- Mg2Cu3Zn (P63/mmc), neutral Zn-on-Mg antisite, 36-atom cell, from the pure elements: SG4 (remark: doubtful: it includes the strain energy of another functional's geometry) formation enthalpy 0.40 eV
- Sc2BiSe (R-3m, rhombohedral), (10-10) slab, 5.7 Å film: HSE06 density of states within about 0.2 eV of the Fermi energy 0.329 states/eV per atom
- SrHfCu4Al2 (P-6m2, hexagonal), neutral strontium self-interstitial (Sr_i), 32-atom cell, from the pure elements: TM (remark: doubtful: it includes the strain energy of another functional's geometry) formation enthalpy 2.00 eV
- Cu2GeS2Te (Imm2, orthorhombic), (100) slab, 5.9 Å film: HSE06 calculated band-gap energy 0.00 eV